We ran rev-vdW-DF2 on Ni(CH3CH(CH2)NC(CH3)NCH(CH3)CH3) adsorbed on Ni/Si-terminated NiSi(010) (axes b < a < c) and found that its net Bader charge on the adsorbate is -1.44 e, its work function change on adsorption (one adsorbate per 1.73 nm²) is -1.11 eV and its highest harmonic wavenumber of the adsorbate is 3154 cm-1. We ran rev-vdW-DF2 on atomic Cl adsorbed on Ru/Si-terminated CsCl-type RuSi(110) precovered with 3.1 PF3 per nm² (simulation cell of 0.97 nm² in the surface plane) and found that its net Bader charge on the adsorbate is -0.56 e, its work function change on adsorption is 0.09 eV and its highest harmonic wavenumber of the adsorbate is 221 cm-1. We ran rev-vdW-DF2 on SiH3SiHSiH3 adsorbed on the Si-terminated (10-12) face of NbSi2 after preadsorption of 7.8 CH3O species per nm² (simulation cell of 1.53 nm² in the surface plane) (remark: the surface itself rearranges; the layer rearranges into a higher form than its reference, and a lower one may exist) and found that its net Bader charge on the adsorbate is -0.81 e, its work function change on adsorption is 0.36 eV and its highest harmonic wavenumber of the adsorbate is 2120 cm-1. When SiH2CH3 adsorbed on Si-terminated PtSi(011) (axes b < a < c) precovered with 4.4 PF3 per nm² (1.58 nm² cell) is calculated with rev-vdW-DF2 (remark: the layer rearranges into a lower form than its reference; the search may have missed a lower arrangement of the layer), the net Bader charge on the adsorbate is 0.24 e, the work function change on adsorption is -0.50 eV and the highest harmonic wavenumber of the adsorbate is 3058 cm-1. When RhF2 on the Al/Rh-terminated (110) surface of RhAl at an initial Cl coverage of 3.0 atoms nm⁻² (simulation cell of 1.01 nm² in the surface plane) is calculated with rev-vdW-DF2, the net Bader charge on the adsorbate is -1.25 e, the work function change on adsorption is 0.06 eV and the highest harmonic wavenumber of the adsorbate is 442 cm-1. When AlEt3 adsorbed on hydroxylated bixbyite In2O3(111), with 3.4 bridging OH per nm² (molecularly adsorbed at 0.56 per nm²) is calculated with r2SCAN+rVV10 (remark: at best metastable, as a reacted form is lower in r2SCAN+rVV10), the net Bader charge on the adsorbate is 0.06 e and the vacuum level shift on adsorption is 0.44 eV. When BH2(ads) on Ir(111) with an initial acetylacetonate coverage of 3.1 per nm² (1.61 nm² cell, acac: acetylacetonate) is calculated with rev-vdW-DF2 (remark: the layer rearranges into a lower form than its reference; an adsorbed state may be short-lived; the layer has a lower arrangement that the search missed; the search may have missed a lower arrangement of the layer), the net Bader charge on the adsorbate is 0.13 e, the work function change on adsorption is -0.11 eV and the highest harmonic wavenumber of the adsorbate is 2507 cm-1. We ran rev-vdW-DF2 on SiH3SiH2 adsorbed on Si-terminated tetragonal MoSi2(112) precovered with 4.8 Cl per nm² (1.24 nm² cell) (remark: the surface itself rearranges; the layer rearranges into a higher form than its reference, and a lower one may exist) and found that its net Bader charge on the adsorbate is 0.18 e, its work function change on adsorption is -0.45 eV and its highest harmonic wavenumber of the adsorbate is 2181 cm-1. We ran rev-vdW-DF2 on BOC(CH3)(CHC(CH3)(O)) on the (100) surface of rhodium and found that its net Bader charge on the adsorbate is -0.27 e, its work function change on adsorption (one adsorbate per 1.16 nm²) is -0.46 eV and its highest harmonic wavenumber of the adsorbate is 3029 cm-1. When acetylacetone (enol) adsorbed on fluorinated hexagonal La2O3(0001), with 15.0 F per nm² (coverage 0.83 per nm², intact) is calculated with r2SCAN+rVV10 (remark: one of several forms of this termination; the surface is metastable, as it has a lower form), the net Bader charge on the adsorbate is 0.06 e and the vacuum level shift on adsorption is -1.06 eV. We ran rev-vdW-DF2 on SiHCH3 adsorbed on Ti5Si3(0001) exposing both Si and Ti atoms (remark: the program warned about an electronic state) and found that its net Bader charge on the adsorbate is -0.81 e, its work function change on adsorption (one adsorbate per 1.44 nm²) is -0.07 eV and its highest harmonic wavenumber of the adsorbate is 3035 cm-1. We ran rev-vdW-DF2 on RuCl4 on Zn-precovered Ru(0001) (15.7 Zn/nm²) (simulation cell of 1.02 nm² in the surface plane) and found that its net Bader charge on the adsorbate is -1.64 e, its work function change on adsorption is 0.62 eV and its highest harmonic wavenumber of the adsorbate is 276 cm-1. We ran rev-vdW-DF2 on Al(CH3CH(CH2)CH3)3 adsorbed on Al/Ni-terminated NiAl(110) precovered with 1.8 CH2CHCH2 per nm² (simulation cell of 1.64 nm² in the surface plane) and found that its net Bader charge on the adsorbate is -0.27 e, its work function change on adsorption is 0.06 eV and its highest harmonic wavenumber of the adsorbate is 3001 cm-1. When adsorbed atomic N on clean monoclinic WO3(001) (0.92 adsorbates per nm²) is calculated with r2SCAN+rVV10 (remark: at best metastable, as a reacted form is lower in r2SCAN+rVV10), the net Bader charge on the adsorbate is -0.11 e, the vacuum level shift on adsorption is 0.04 eV and the magnitude of the adsorbate's Hirshfeld spin moment is 0.47 μB. When HNMe2 adsorbed on bare diamond(100), with symmetric dimers (2×1) (molecularly adsorbed at 0.99 per nm²) is calculated with r2SCAN+rVV10 (remark: electrons probably enter the slab's conduction band, so it's sensitive to the cell and method), the net Bader charge on the adsorbate is 0.36 e and the vacuum level shift on adsorption is -1.37 eV. When TaF on Al-terminated Al3Ta(110) with 8.6 F atoms per nm² preadsorbed (simulation cell of 1.4 nm² in the surface plane) is calculated with rev-vdW-DF2 (remark: the surface itself rearranges; the layer rearranges into a higher form than its reference, and a lower one may exist), the net Bader charge on the adsorbate is -0.61 e, the work function change on adsorption is -0.27 eV and the highest harmonic wavenumber of the adsorbate is 630 cm-1. We ran rev-vdW-DF2 on cyclo-C(CH2CH3)(SiI2)CHCHCHCH_ads at the Co/Si-terminated CoSi2(110) surface (remark: some starts fell apart, so it may be short-lived) and found that its net Bader charge on the adsorbate is -1.16 e, its work function change on adsorption (one adsorbate per 1.62 nm²) is -0.46 eV and its highest harmonic wavenumber of the adsorbate is 3078 cm-1. When ZnEt2 adsorbed on 4H-SiC(000-1), with one H on each top C atom (molecularly adsorbed at 1.02 per nm²) is calculated with r2SCAN+rVV10, the net Bader charge on the adsorbate is -0.01 e and the vacuum level shift on adsorption is 0.02 eV. We ran rev-vdW-DF2 on atomic C coadsorbed with a pre-existing CO adlayer (7.8 nm⁻²) on Si-terminated NiSi2(111) (simulation cell of 1.15 nm² in the surface plane) (remark: the surface itself rearranges; the layer has a lower arrangement that the search missed; the layer is metastable) and found that its net Bader charge on the adsorbate is -2.12 e, its work function change on adsorption is 0.08 eV and its highest harmonic wavenumber of the adsorbate is 617 cm-1. We ran rev-vdW-DF2 on Si2Cl6 adsorbed on Si-terminated TaSi2(10-12) precovered with 11.8 Si per nm² (1.53 nm² cell) and found that its net Bader charge on the adsorbate is -0.08 e, its work function change on adsorption is -0.09 eV and its highest harmonic wavenumber of the adsorbate is 581 cm-1. When Al(CH3CH(CH2)CH3)(dmap) adsorbed on Al-terminated Ni2Al3(10-11) (dmap: 1-dimethylamino-2-propoxide) is calculated with rev-vdW-DF2, the net Bader charge on the adsorbate is -0.59 e, the work function change on adsorption (one adsorbate per 1.93 nm²) is -0.91 eV and the highest harmonic wavenumber of the adsorbate is 3055 cm-1. We ran r2SCAN+rVV10 on WF6 on α-quartz SiO2(0001) with 9.7 F per nm² (molecularly adsorbed at 0.70 per nm²) and found that its net Bader charge on the adsorbate is 0.00 e and its vacuum level shift on adsorption is -0.04 eV. We ran rev-vdW-DF2 on Ta(CH3)(NH)Cl adsorbed on N-terminated ε-TaN(10-11) (remark: some starts fell apart, so it may be short-lived) and found that its net Bader charge on the adsorbate is -0.52 e, its work function change on adsorption (one adsorbate per 1.12 nm²) is -0.26 eV and its highest harmonic wavenumber of the adsorbate is 3294 cm-1. When oxygen adatom on Si-terminated Mo3Si(110) bearing 17.0 preadsorbed oxygen atoms per square nanometre (simulation cell of 1.35 nm² in the surface plane) is calculated with rev-vdW-DF2 (remark: the surface itself rearranges; the layer rearranges into a lower form than its reference; an adsorbed state may be short-lived; the layer has a lower arrangement that the search missed; the search may have missed a lower arrangement of the layer; may include a further rebuilding of the surface), the net Bader charge on the adsorbate is -1.30 e, the work function change on adsorption is 0.02 eV and the highest harmonic wavenumber of the adsorbate is 791 cm-1.